Relaxed structures from a DFT study of Si in place of Hf at the 180° domain wall on (010) in polar orthorhombic (Pca21) Hf0.5Zr0.5O2

They can include metastable forms and reference structures, such as a clean host or a free molecule. Learned potentials proposed many of the starting structures, and made any amorphous part.

The defect with the wall at one place (Hf27O112SiZr28), relaxed in r2SCAN+rVV10:
168
Lattice="5.0325 5.3034 0 -5.0325 5.3034 0 0.0008 0.0001 35.5588" pbc="T T T"
O -1.273 1.398 0.219
O -3.806 6.584 0.222
O 1.227 6.582 0.228
O -1.274 6.701 0.222
Hf 0.006 2.843 1.178
Zr -2.512 5.137 1.182
Zr 2.522 5.137 1.183
Hf 0.007 8.146 1.177
O 1.87 3.32 2.143
O 1.87 8.623 2.141
O -0.637 4.608 2.171
O -0.636 9.912 2.17
O -0.628 1.956 2.906
O -3.156 5.974 2.931
O 1.878 5.974 2.932
O -0.626 7.26 2.906
Hf 0.029 0.185 3.897
Hf 0.029 5.488 3.897
Zr -2.487 7.794 3.891
Zr 2.545 7.794 3.891
O -1.224 3.895 4.877
O -3.755 4.08 4.875
O 1.277 4.079 4.875
O -1.224 9.199 4.877
O 1.277 1.428 5.276
O -1.224 6.547 5.274
O 3.808 6.547 5.274
O 1.277 6.731 5.276
Hf 0.027 2.837 6.255
Zr -2.489 5.143 6.261
Zr 2.543 5.143 6.261
Hf 0.027 8.14 6.254
O 1.874 3.323 7.219
O -0.63 4.609 7.245
O 1.874 8.627 7.22
O -0.631 9.912 7.244
O -0.643 1.958 7.981
O -3.168 5.973 8.009
O 1.865 5.972 8.009
O -0.642 7.261 7.98
Hf -0.001 0.193 8.974
Hf 0 5.496 8.974
Zr -2.518 7.79 8.969
Zr 2.514 7.79 8.969
O 1.218 3.933 9.926
O -1.283 4.051 9.929
O 3.75 4.051 9.93
O 1.218 9.237 9.926
O 1.246 1.398 10.357
O -1.254 6.587 10.359
O 3.778 6.586 10.361
O 1.246 6.702 10.357
Hf -0.036 2.844 11.312
Zr -2.55 5.14 11.316
Zr 2.482 5.14 11.318
Hf -0.036 8.149 11.311
O -1.894 3.325 12.282
O 3.139 3.326 12.282
O 0.612 4.607 12.309
O 0.615 9.908 12.314
O 0.595 1.956 13.037
O 0.599 7.258 13.037
O -1.906 5.981 13.058
O 3.121 5.978 13.065
Hf -0.07 0.182 14.033
Hf -0.069 5.491 14.026
Zr -2.588 7.8 14.024
Zr 2.443 7.802 14.024
O 1.184 3.891 15.025
O -1.322 4.101 15.023
O 3.717 4.095 15.032
O 1.179 9.181 15.04
O -1.323 1.451 15.403
O -3.848 6.525 15.396
O 1.177 6.534 15.41
O -1.317 6.758 15.393
Hf -0.072 2.837 16.397
Zr -2.567 5.155 16.404
Zr 2.447 5.153 16.402
Hf -0.058 8.116 16.41
O -1.846 3.373 17.433
O 3.204 3.389 17.418
O 0.665 4.58 17.437
O 0.699 9.845 17.466
O 0.633 1.932 18.041
O -1.818 6.035 18.063
O 3.149 6.047 18.105
O 0.64 7.254 18.126
Hf -0.135 0.145 19.047
Hf -0.089 5.449 19.125
Zr -2.59 7.785 19.092
Zr 2.417 7.828 19.143
O 3.709 4.138 20.149
O 1.187 3.813 20.174
O -1.357 4.16 20.174
O -3.804 6.343 20.245
O 1.191 9.039 20.386
O -1.321 1.48 20.512
O 1.199 6.384 20.47
O -1.319 6.804 20.462
Hf -0.064 2.817 21.486
Zr 2.543 5.147 21.558
Zr -2.693 5.243 21.616
Hf -0.026 7.953 21.61
O 1.191 1.696 22.602
O -1.652 8.733 22.572
O -1.633 3.448 22.658
O 0.941 4.354 22.697
O 0.768 9.712 22.927
O -1.46 6.116 23.028
O 1.071 6.985 23.053
O 3.718 6.026 23.262
Zr -2.631 7.714 24.039
Si 4.927 5.215 24.105
Hf 0.015 5.355 24.181
Zr 2.582 7.751 24.269
O -4.007 6.077 25.02
O 4.012 4.24 25.14
O 1.309 3.636 25.312
O -1.239 4.169 25.283
O -1.457 6.799 25.545
O 1.42 8.817 25.514
O 1.15 6.312 25.558
O -1.379 1.541 25.788
Zr -2.687 5.143 26.556
Zr 2.567 5.151 26.603
Hf -0.07 8.015 26.604
Hf -0.113 2.908 26.685
O -1.8 8.695 27.573
O 0.627 9.867 27.621
O -1.789 3.481 27.72
O 0.746 4.577 27.668
O 0.769 1.838 28.148
O -1.787 6.049 28.242
O 3.204 6.028 28.339
O 0.708 7.22 28.286
Hf -0.046 0.156 29.306
Hf -0.051 5.471 29.297
Zr -2.541 7.796 29.269
Zr 2.472 7.805 29.334
O 1.2 3.855 30.302
O -1.299 4.116 30.343
O 3.731 4.093 30.298
O 1.196 9.179 30.314
O -3.829 6.535 30.636
O -1.293 1.445 30.696
O 1.193 6.526 30.692
O -1.308 6.756 30.668
Hf -0.05 2.841 31.681
Zr 2.461 5.138 31.682
Zr -2.578 5.157 31.688
Hf -0.058 8.131 31.681
O 3.141 3.323 32.647
O -1.894 3.331 32.656
O 0.621 4.603 32.678
O 0.605 9.912 32.667
O 0.636 1.944 33.39
O -1.874 5.979 33.425
O 3.149 5.975 33.425
O 0.623 7.259 33.403
Hf -0.027 0.191 34.396
Hf -0.021 5.494 34.399
Zr -2.537 7.79 34.394
Zr 2.493 7.791 34.391
O -1.245 9.237 35.35
O -1.244 3.934 35.351
O -3.777 4.049 35.351
O 1.257 4.046 35.354

The defect with the wall at one place (Hf27O112SiZr28), relaxed in r2SCAN+rVV10:
168
Lattice="5.0325 5.3034 0 -5.0325 5.3034 0 0.0008 0.0001 35.5588" pbc="T T T"
O -1.194 1.397 0.206
O -3.726 6.586 0.21
O 1.306 6.586 0.208
O -1.194 6.702 0.206
Hf 0.087 2.843 1.161
Zr -2.431 5.139 1.167
Zr 2.601 5.139 1.165
Hf 0.087 8.148 1.16
O -3.087 3.325 2.131
O 1.946 3.324 2.131
O -0.56 4.606 2.157
O -0.563 9.907 2.163
O -0.543 1.954 2.886
O -3.069 5.976 2.914
O 1.957 5.979 2.907
O -0.547 7.257 2.886
Hf 0.122 0.18 3.882
Hf 0.121 5.49 3.874
Zr -2.393 7.8 3.873
Zr 2.639 7.798 3.872
O -1.133 3.889 4.873
O -3.667 4.092 4.881
O 1.373 4.099 4.871
O -1.129 9.179 4.888
O -1.133 1.219 5.244
O 1.368 6.755 5.242
O 1.373 1.448 5.252
O -1.126 6.533 5.258
Hf 0.122 2.834 6.245
Zr -2.395 5.15 6.25
Zr 2.618 5.152 6.252
Hf 0.109 8.113 6.258
O -3.151 3.384 7.265
O 1.899 3.368 7.28
O -0.612 4.577 7.284
O -0.645 9.843 7.313
O -0.581 1.93 7.89
O 1.87 6.03 7.913
O -3.096 6.041 7.953
O -0.588 7.252 7.976
Hf -4.846 5.446 8.896
Zr 2.639 7.78 8.941
Hf 0.139 5.446 8.973
Zr -2.367 7.823 8.992
O -1.138 3.808 10.021
O -3.66 4.133 9.998
O 1.406 4.154 10.022
O 3.853 6.338 10.092
O -1.142 9.033 10.235
O -1.148 6.38 10.319
O 1.369 6.798 10.312
O 1.371 1.475 10.36
Hf 0.113 2.813 11.334
Zr -2.493 5.14 11.406
Zr 2.743 5.236 11.463
Hf 0.076 7.947 11.459
O -1.14 1.69 12.45
O 1.704 8.724 12.421
O 1.686 3.438 12.505
O -0.888 4.349 12.544
O -0.716 9.706 12.774
O 1.513 6.107 12.879
O -1.018 6.98 12.905
O -3.665 6.017 13.112
Zr 2.681 7.705 13.889
Si -4.877 5.206 13.954
Hf 0.035 5.349 14.03
Zr -2.532 7.744 14.118
O 4.056 6.069 14.867
O -3.962 4.232 14.99
O 1.289 4.161 15.132
O -1.259 3.63 15.161
O -1.101 6.305 15.408
O 1.506 6.791 15.395
O -1.37 8.81 15.364
O 1.427 1.534 15.638
Zr 2.737 5.137 16.405
Hf 0.164 2.903 16.535
Zr -2.517 5.145 16.453
Hf 0.121 8.009 16.454
O -3.181 3.384 17.423
O -0.696 4.572 17.518
O -0.576 9.862 17.47
O 1.841 3.475 17.57
O -0.716 1.834 18
O 1.84 6.043 18.094
O -0.655 7.215 18.137
O -3.151 6.023 18.19
Hf 0.102 5.466 19.147
Zr 2.593 7.791 19.119
Hf 0.097 0.151 19.155
Zr -2.419 7.799 19.184
O -3.679 4.088 20.148
O -1.148 3.851 20.153
O 1.351 4.112 20.193
O -1.145 9.175 20.165
O -1.151 1.228 20.487
O 1.345 1.441 20.547
O -1.141 6.522 20.543
O 1.359 6.752 20.519
Hf 0.102 2.837 21.532
Zr -2.41 5.135 21.532
Zr 2.63 5.153 21.538
Hf 0.111 8.128 21.531
O -3.089 3.32 22.498
O 1.946 3.328 22.506
O -0.569 4.6 22.529
O -0.553 9.909 22.518
O -0.584 1.942 23.24
O -3.095 5.972 23.276
O 1.927 5.977 23.275
O -0.57 7.256 23.254
Hf 0.08 0.188 24.246
Hf 0.075 5.492 24.25
Zr -2.44 7.788 24.241
Zr 2.591 7.788 24.244
O 1.298 3.933 25.202
O -1.203 4.045 25.205
O 3.831 4.048 25.202
O 1.298 9.235 25.2
O -1.174 1.28 25.632
O 1.326 1.397 25.629
O -1.173 6.58 25.637
O 1.327 6.7 25.631
Hf 0.047 2.842 26.587
Zr -2.469 5.136 26.593
Zr 2.565 5.136 26.591
Hf 0.046 8.146 26.586
O -1.816 3.32 27.552
O -4.343 4.608 27.579
O 0.691 4.607 27.581
O -1.817 8.623 27.551
O 0.681 1.955 28.315
O -1.824 5.973 28.341
O 3.209 5.974 28.34
O 0.68 7.259 28.315
Hf 0.025 0.185 29.306
Hf 0.025 5.488 29.306
Zr -2.492 7.793 29.3
Zr 2.541 7.793 29.3
O 1.278 3.895 30.286
O -1.224 4.079 30.284
O 3.808 4.079 30.284
O 1.278 9.199 30.285
O -1.224 1.427 30.684
O -3.755 6.547 30.683
O 1.278 6.547 30.683
O -1.224 6.731 30.685
Hf 0.026 2.837 31.663
Zr -2.49 5.143 31.669
Zr 2.542 5.143 31.669
Hf 0.026 8.14 31.663
O -1.821 3.323 32.628
O -1.82 8.627 32.628
O -4.349 4.608 32.653
O 0.683 4.608 32.653
O 0.696 1.958 33.389
O -1.812 5.972 33.417
O 3.221 5.972 33.417
O 0.696 7.261 33.388
Hf 0.053 0.193 34.382
Hf 0.053 5.496 34.382
Zr -2.461 7.79 34.377
Zr 2.571 7.789 34.377
O -1.166 3.933 35.334
O -3.698 4.051 35.338
O 1.336 4.051 35.337
O -1.165 9.236 35.334

The defect with the wall at one place (Hf27O112SiZr28), relaxed in r2SCAN+rVV10:
168
Lattice="5.0325 5.3034 0 -5.0325 5.3034 0 0.0008 0.0001 35.5588" pbc="T T T"
O -1.271 1.395 0.218
O -3.802 6.581 0.221
O 1.23 6.581 0.221
O -1.271 6.699 0.219
Hf 0.009 2.839 1.173
Zr -2.509 5.134 1.177
Zr 2.523 5.134 1.177
Hf 0.009 8.142 1.173
O 1.868 3.317 2.146
O 1.868 8.621 2.146
O -0.64 4.6 2.175
O -0.64 9.904 2.175
O -0.627 1.95 2.909
O -3.156 5.968 2.933
O 1.876 5.968 2.933
O -0.627 7.254 2.909
Hf 0.03 0.178 3.897
Hf 0.03 5.481 3.896
Zr -2.487 7.786 3.889
Zr 2.546 7.786 3.889
O -1.227 3.885 4.887
O -3.757 4.072 4.886
O 1.275 4.072 4.885
O -1.226 9.189 4.887
O 1.279 1.421 5.282
O -1.223 6.535 5.28
O 3.81 6.535 5.28
O 1.279 6.725 5.282
Hf 0.025 2.825 6.26
Zr -2.49 5.133 6.265
Zr 2.542 5.133 6.266
Hf 0.025 8.129 6.261
O 1.868 3.314 7.233
O 1.866 8.619 7.236
O -0.638 4.593 7.259
O -0.638 9.897 7.26
O -0.648 1.944 7.992
O -3.174 5.96 8.021
O 1.859 5.96 8.021
O -0.648 7.247 7.992
Hf -0.004 0.179 8.984
Hf -0.004 5.481 8.983
Zr -2.523 7.773 8.978
Zr 2.511 7.777 8.978
O 1.216 3.916 9.942
O -1.285 4.034 9.949
O 3.748 4.034 9.952
O 1.213 9.223 9.951
O 1.243 1.379 10.377
O -1.256 6.571 10.375
O 3.774 6.569 10.374
O 1.243 6.687 10.374
Hf -0.041 2.825 11.331
Zr -2.549 5.121 11.335
Zr 2.476 5.123 11.328
Hf -0.039 8.129 11.325
O -1.896 3.306 12.311
O 3.144 3.318 12.312
O 0.612 4.588 12.325
O 0.629 9.872 12.363
O 0.593 1.935 13.058
O -1.91 5.967 13.073
O 3.122 5.971 13.076
O 0.59 7.24 13.062
Hf -0.093 0.164 14.047
Hf -0.075 5.461 14.047
Zr -2.587 7.779 14.042
Zr 2.412 7.777 14.046
O 1.172 3.858 15.044
O -1.346 4.083 15.04
O 3.701 4.095 15.066
O 1.151 9.133 15.161
O -1.34 1.434 15.418
O -3.862 6.485 15.416
O 1.178 6.466 15.418
O -1.316 6.735 15.407
Hf -0.086 2.805 16.385
Zr -2.603 5.116 16.436
Zr 2.467 5.125 16.454
Hf -0.086 8.071 16.487
O -1.833 3.351 17.419
O -1.888 8.586 17.39
O 0.733 4.463 17.497
O 0.615 9.86 17.692
O 0.54 1.788 18.045
O -1.73 5.997 18.013
O 0.801 7.14 18.048
O 3.381 5.909 18.171
Si -0.122 0.19 18.919
Zr -2.702 7.653 19.015
Hf -0.034 5.446 19.097
Zr 2.541 7.752 19.152
O 4.094 4.343 20.015
O -3.915 6.054 20.045
O -1.214 4.162 20.144
O 1.348 3.7 20.198
O -1.392 6.819 20.431
O 1.467 8.831 20.419
O 1.198 6.341 20.454
O -1.287 1.553 20.574
Zr 2.637 5.166 21.436
Zr -2.643 5.134 21.469
Hf -0.031 8.068 21.486
Hf -0.064 2.922 21.567
O -1.772 8.711 22.448
O -1.737 3.465 22.601
O 0.781 4.585 22.552
O 0.688 9.856 22.552
O 0.803 1.853 23.042
O -1.761 6.056 23.146
O 3.257 6.053 23.187
O 0.729 7.233 23.173
Hf -0.021 0.174 24.197
Hf -0.019 5.477 24.173
Zr -2.512 7.812 24.153
Zr 2.49 7.811 24.212
O 1.229 3.855 25.206
O -1.271 4.13 25.24
O 3.758 4.112 25.194
O 1.227 9.178 25.228
O -3.806 6.537 25.529
O -1.275 1.463 25.577
O 1.219 6.519 25.574
O -1.285 6.777 25.561
Hf -0.023 2.843 26.575
Zr 2.487 5.15 26.577
Zr -2.548 5.169 26.58
Hf -0.029 8.132 26.578
O -1.831 3.358 27.584
O 0.682 4.587 27.607
O -1.831 8.655 27.574
O 0.667 9.897 27.599
O 0.68 1.93 28.267
O -1.828 6.006 28.3
O 3.196 6.003 28.299
O 0.67 7.241 28.278
Hf -0.031 0.182 29.291
Hf -0.027 5.485 29.295
Zr -2.545 7.805 29.286
Zr 2.487 7.806 29.284
O 1.218 3.885 30.296
O -1.282 4.098 30.297
O 3.749 4.096 30.293
O 1.218 9.19 30.294
O -1.288 1.442 30.673
O -3.819 6.541 30.671
O 1.213 6.539 30.676
O -1.288 6.745 30.675
Hf -0.039 2.837 31.664
Zr -2.556 5.147 31.668
Zr 2.478 5.146 31.669
Hf -0.038 8.14 31.664
O -1.881 3.326 32.639
O 3.153 3.326 32.639
O 0.626 4.605 32.666
O 0.624 9.909 32.665
O 0.633 1.953 33.392
O -1.874 5.975 33.421
O 3.159 5.975 33.421
O 0.632 7.257 33.393
Hf -0.018 0.19 34.387
Hf -0.018 5.493 34.387
Zr -2.533 7.789 34.38
Zr 2.499 7.789 34.38
O -1.242 3.933 35.349
O -1.242 9.236 35.348
O -3.774 4.045 35.353
O 1.259 4.044 35.353

The defect with the wall at one place (Hf27O112SiZr28), relaxed in r2SCAN+rVV10:
168
Lattice="5.0325 5.3034 0 -5.0325 5.3034 0 0.0008 0.0001 35.5588" pbc="T T T"
O -1.27 1.394 0.218
O -3.801 6.581 0.221
O 1.231 6.581 0.221
O -1.27 6.698 0.218
Hf 0.009 2.838 1.174
Zr -2.508 5.134 1.178
Zr 2.524 5.134 1.178
Hf 0.009 8.141 1.173
O 1.866 3.319 2.15
O 1.866 8.622 2.149
O -0.642 4.598 2.179
O -0.642 9.902 2.178
O -0.628 1.949 2.907
O -3.157 5.969 2.932
O 1.876 5.969 2.933
O -0.628 7.252 2.907
Hf 0.033 0.177 3.897
Hf 0.033 5.48 3.897
Zr -2.483 7.788 3.889
Zr 2.549 7.788 3.889
O -1.223 3.88 4.896
O -3.754 4.079 4.895
O 1.278 4.079 4.895
O -1.223 9.183 4.896
O 1.282 1.431 5.279
O -1.22 6.527 5.277
O 3.813 6.528 5.277
O 1.282 6.735 5.279
Hf 0.024 2.821 6.266
Zr -2.491 5.139 6.271
Zr 2.542 5.139 6.272
Hf 0.024 8.125 6.266
O 1.838 3.332 7.262
O -0.669 4.575 7.29
O 1.837 8.636 7.264
O -0.667 9.879 7.289
O -0.666 1.925 7.974
O -3.194 5.98 8.001
O 1.838 5.98 8.001
O -0.667 7.229 7.973
Hf 0.021 0.168 8.987
Hf 0.02 5.472 8.986
Zr -2.497 7.786 8.979
Zr 2.538 7.787 8.979
O -1.234 3.87 9.988
O -3.761 4.079 9.992
O 1.268 4.077 9.983
O -1.232 9.177 9.982
O 1.274 1.424 10.37
O -1.228 6.526 10.365
O 3.805 6.524 10.367
O 1.275 6.732 10.369
Hf 0.02 2.82 11.36
Zr -2.493 5.135 11.365
Zr 2.535 5.131 11.358
Hf 0.018 8.126 11.353
O 1.859 3.309 12.331
O -0.643 4.592 12.347
O 1.839 8.631 12.358
O -0.654 9.894 12.356
O -0.671 1.939 13.086
O -3.187 5.957 13.12
O 1.846 5.967 13.102
O -0.66 7.246 13.077
Hf -0.018 0.18 14.074
Hf -0.006 5.483 14.073
Zr -2.52 7.78 14.079
Zr 2.482 7.767 14.086
O 1.208 3.924 15.031
O -1.304 4.037 15.022
O 3.739 4.048 15.051
O 1.18 9.217 15.135
O 1.236 1.376 15.463
O -1.256 6.566 15.455
O 3.763 6.57 15.461
O 1.235 6.664 15.466
Hf -0.063 2.825 16.386
Zr -2.562 5.122 16.42
Zr 2.498 5.108 16.445
Hf -0.047 8.108 16.492
O -1.876 3.326 17.375
O -1.915 8.553 17.358
O 0.704 4.492 17.471
O 0.574 9.898 17.665
O 0.467 1.816 18.098
O -1.777 5.962 18.058
O 0.739 7.18 18.101
O 3.322 5.887 18.196
Si -0.147 0.217 18.928
Zr -2.707 7.636 19.021
Hf -0.036 5.455 19.107
Zr 2.539 7.752 19.149
O 4.096 4.338 20.017
O -1.212 4.151 20.137
O -3.911 6.051 20.052
O 1.35 3.704 20.19
O -1.393 6.814 20.442
O 1.47 8.831 20.416
O 1.199 6.343 20.469
O -1.276 1.541 20.559
Zr 2.639 5.16 21.434
Zr -2.639 5.128 21.469
Hf -0.026 8.067 21.485
Hf -0.06 2.916 21.563
O -1.772 8.705 22.447
O -1.735 3.453 22.594
O 0.78 4.579 22.55
O 0.692 9.85 22.552
O 0.804 1.849 23.042
O -1.762 6.046 23.151
O 3.259 6.048 23.184
O 0.727 7.23 23.176
Hf -0.019 0.17 24.196
Hf -0.017 5.472 24.173
Zr -2.51 7.806 24.153
Zr 2.491 7.807 24.211
O 1.231 3.851 25.205
O -1.269 4.124 25.238
O 3.76 4.107 25.193
O 1.23 9.174 25.227
O -3.804 6.533 25.529
O -1.273 1.458 25.575
O 1.222 6.516 25.574
O -1.282 6.772 25.562
Hf -0.021 2.839 26.574
Zr 2.49 5.146 26.577
Zr -2.545 5.165 26.579
Hf -0.027 8.128 26.577
O -1.829 3.354 27.583
O 0.683 4.583 27.606
O -1.829 8.651 27.574
O 0.67 9.893 27.599
O 0.682 1.927 28.266
O -1.827 6.003 28.3
O 3.198 6 28.298
O 0.672 7.237 28.277
Hf -0.029 0.179 29.29
Hf -0.026 5.482 29.294
Zr -2.543 7.802 29.286
Zr 2.489 7.803 29.284
O 1.22 3.882 30.296
O -1.281 4.095 30.296
O 3.751 4.093 30.293
O 1.22 9.187 30.294
O -1.286 1.44 30.672
O -3.817 6.538 30.671
O 1.215 6.537 30.675
O -1.286 6.742 30.675
Hf -0.037 2.834 31.664
Zr -2.554 5.145 31.668
Zr 2.479 5.144 31.669
Hf -0.036 8.138 31.663
O -1.879 3.325 32.64
O 3.155 3.325 32.639
O 0.627 4.603 32.666
O 0.626 9.907 32.665
O 0.634 1.951 33.392
O -1.873 5.973 33.421
O 3.16 5.974 33.421
O 0.634 7.255 33.393
Hf -0.017 0.188 34.387
Hf -0.017 5.492 34.387
Zr -2.532 7.788 34.38
Zr 2.5 7.788 34.38
O -1.241 3.932 35.35
O -1.241 9.235 35.349
O -3.773 4.044 35.354
O 1.26 4.044 35.354

The defect with the wall at one place (Hf27O112SiZr28), relaxed in r2SCAN+rVV10:
168
Lattice="5.0325 5.3034 0 -5.0325 5.3034 0 0.0008 0.0001 35.5588" pbc="T T T"
O -1.222 1.382 0.219
O -3.755 6.565 0.224
O 1.277 6.565 0.224
O -1.222 6.685 0.219
Hf 0.066 2.83 1.164
Zr -2.453 5.123 1.172
Zr 2.579 5.123 1.171
Hf 0.066 8.133 1.164
O -3.104 3.313 2.147
O 1.929 3.313 2.146
O -0.575 4.594 2.175
O -0.576 9.897 2.175
O -0.552 1.945 2.903
O -3.077 5.97 2.928
O 1.955 5.97 2.928
O -0.552 7.249 2.903
Hf 0.119 0.177 3.885
Hf 0.119 5.481 3.885
Zr -2.395 7.793 3.881
Zr 2.637 7.792 3.881
O -1.13 3.886 4.89
O -3.66 4.088 4.889
O 1.372 4.088 4.888
O -1.13 9.189 4.891
O -1.122 1.233 5.272
O -1.122 6.537 5.272
O -3.654 6.742 5.272
O 1.379 6.742 5.273
Hf 0.129 2.836 6.251
Zr -2.387 5.151 6.26
Zr 2.644 5.151 6.26
Hf 0.13 8.139 6.252
O 1.946 3.35 7.256
O -3.085 3.35 7.259
O -0.555 4.593 7.282
O -0.558 9.894 7.286
O -0.544 1.944 7.962
O -3.066 6.006 7.989
O 1.965 6.003 7.991
O -0.541 7.248 7.965
Hf 0.157 0.193 8.967
Zr -2.355 2.512 8.966
Hf 0.157 5.492 8.97
Zr -2.355 7.817 8.964
O -1.087 3.894 9.977
O -3.621 4.118 9.982
O 1.417 4.114 9.982
O -1.087 9.203 9.991
O -3.612 6.771 10.349
O -1.078 1.24 10.355
O -1.078 6.554 10.353
O 1.421 6.765 10.355
Hf 0.173 2.851 11.346
Zr -2.345 5.177 11.35
Zr 2.686 5.164 11.349
Hf 0.176 8.158 11.336
O -3.041 3.372 12.335
O -0.507 4.623 12.349
O 1.983 3.369 12.36
O -0.542 9.894 12.412
O -0.525 1.95 13.041
O -3.03 6.037 13.068
O 1.998 6.028 13.076
O -0.491 7.28 13.056
Zr -2.344 2.511 14.041
Hf 0.192 5.514 14.042
Hf 0.196 0.223 14.066
Zr -2.281 7.859 14.075
O -1.036 3.9 14.994
O -3.578 4.115 15.031
O 1.463 4.156 15.06
O -1.027 9.228 15.222
O -1.048 6.545 15.415
O -3.58 6.797 15.393
O -1.048 1.271 15.462
O 1.437 6.777 15.465
Zr -2.289 5.127 16.348
Hf 0.219 2.902 16.378
Zr 2.69 5.228 16.489
Hf 0.243 8.16 16.535
O -2.97 3.339 17.394
O 2.053 3.385 17.37
O -0.502 4.596 17.381
O -0.343 10.056 17.706
O -3.092 6.032 18.01
O -0.436 1.947 18.144
O 1.887 5.974 18.178
O -0.556 7.264 18.16
Si 0.408 0.605 18.637
Hf -0.028 5.454 19.195
Zr -2.416 7.899 19.171
Zr 2.49 7.704 19.253
O 1.182 3.828 20.098
O -1.303 4.053 20.084
O 1.007 1.131 20.162
O 3.71 3.958 20.206
O 1.273 9.003 20.225
O 1.129 6.528 20.547
O -1.399 6.564 20.512
O 3.609 6.695 20.661
Hf -0.103 2.772 21.477
Zr -2.655 5.057 21.476
Zr 2.497 5.088 21.503
Hf -0.076 8.08 21.5
O -1.856 3.34 22.509
O 0.632 4.524 22.5
O -1.873 8.605 22.538
O 0.608 9.824 22.519
O 0.673 1.83 23.095
O -1.884 5.93 23.213
O 0.624 7.193 23.225
O 3.143 5.939 23.265
Hf -0.075 0.119 24.218
Hf -0.068 5.422 24.18
Zr -2.574 7.728 24.204
Zr 2.444 7.744 24.209
O 1.19 3.817 25.205
O -1.31 4.046 25.224
O 3.727 4.043 25.23
O 1.191 9.135 25.221
O -1.312 1.402 25.595
O -3.857 6.477 25.567
O 1.184 6.476 25.595
O -1.318 6.695 25.594
Hf -0.054 2.787 26.579
Zr -2.57 5.105 26.586
Zr 2.458 5.103 26.587
Hf -0.054 8.079 26.581
O -1.858 3.305 27.583
O 0.648 4.539 27.607
O -1.859 8.602 27.584
O 0.647 9.842 27.606
O 0.656 1.892 28.282
O -1.853 5.949 28.316
O 3.177 5.95 28.313
O 0.651 7.199 28.292
Hf -0.033 0.142 29.294
Hf -0.033 5.446 29.298
Zr -2.55 7.758 29.293
Zr 2.482 7.759 29.293
O 1.225 3.851 30.299
O -1.277 4.054 30.3
O 3.756 4.054 30.299
O 1.226 9.154 30.3
O -1.283 1.403 30.682
O -3.816 6.502 30.68
O 1.217 6.503 30.683
O -1.283 6.706 30.684
Hf -0.025 2.802 31.663
Zr -2.542 5.115 31.672
Zr 2.492 5.115 31.672
Hf -0.025 8.105 31.663
O -1.857 3.3 32.644
O -1.857 8.603 32.643
O 0.645 4.574 32.667
O 0.645 9.877 32.668
O 0.664 1.93 33.396
O -1.846 5.947 33.426
O 3.187 5.947 33.426
O 0.663 7.234 33.396
Hf 0.021 0.171 34.384
Hf 0.021 5.474 34.384
Zr -2.493 7.766 34.382
Zr 2.539 7.766 34.382
O -1.195 3.915 35.35
O -3.725 4.03 35.35
O 1.307 4.03 35.35
O -1.195 9.219 35.35
